{"formula": "Cu2RuZr", "sg": "P4/mmm", "xc": "GGA-PBEsol", "min. optical phonon freq. at Γ (imag. as negative) [cm-1]": 146.9, "ρph(300 K) in the ab plane [micro-ohm cm]": 12.01, "c-axis electron-phonon resistivity at 300 K [micro-ohm cm]": 17.16, "e-ph coupling constant": 0.096, "electronic MFP λe (T = 300 K) [nm]": 27.32}
{"formula": "GaNbSc2C", "sg": "P4/mmm", "xc": "BEEF-vdW", "min. optical phonon freq. at Γ (imag. as negative) [cm-1]": 111.4}
{"formula": "ZrGaInZnN4", "sg": "Pm", "xc": "PET-OMAD-S (machine-learned potential)", "min. optical phonon freq. at Γ (imag. as negative) [cm-1]": 93.73}
{"formula": "Sc2GaN3", "sg": "C2/c", "xc": "r²SCAN", "min. optical phonon freq. at Γ (imag. as negative) [cm-1]": 59.67}
{"formula": "ZnCuAs", "sg": "P63mc", "case": "+2.4% biaxial strain in the (11-20) plane", "xc": "GGA-PBEsol", "min. optical phonon freq. at Γ (imag. as negative) [cm-1]": 31.51}
{"formula": "PbLa2SrO6", "sg": "R-3", "xc": "r²SCAN", "min. optical phonon freq. at Γ (imag. as negative) [cm-1]": 111.8, "ε∞ (isotropic average)": 4.270, "static refractive index n(0) averaged over directions": 2.066, "birefringence (ne − no)": -0.046}
{"formula": "ε1-Cu3Ge", "sg": "Pmmn", "xc": "PET-OMAD-S (machine-learned potential)", "min. optical phonon freq. at Γ (imag. as negative) [cm-1]": 86.78}
{"formula": "Ca2HgO3", "sg": "R-3m", "xc": "r²SCAN", "min. optical phonon freq. at Γ (imag. as negative) [cm-1]": 97.17}
{"formula": "Ni2MoMgC", "sg": "P4/mmm", "xc": "GGA-PBEsol", "min. optical phonon freq. at Γ (imag. as negative) [cm-1]": 118.9}
{"formula": "AgNaY2Sr2Se6", "sg": "Amm2", "xc": "GGA-PBEsol", "min. optical phonon freq. at Γ (imag. as negative) [cm-1]": 31.35, "ε∞ (isotropic average)": 7.122, "static refractive index n(0) averaged over directions": 2.669}
{"formula": "Cu2BeCl4", "sg": "I-42m", "case": "at 16 GPa", "xc": "GFN1-xTB (tight binding)", "remark": "doubtful: it relaxed to a cell whose proportions differ from the given one's by over 8%", "min. optical phonon freq. at Γ (imag. as negative) [cm-1]": -45.68}
{"formula": "Fe3Co2", "sg": "C2/m", "xc": "MACE-MPA-0 (machine-learned potential)", "min. optical phonon freq. at Γ (imag. as negative) [cm-1]": 134.3}